SiTe [Cmc21], sheet, 1 layer | LDA | electron affinity: 4.21 eV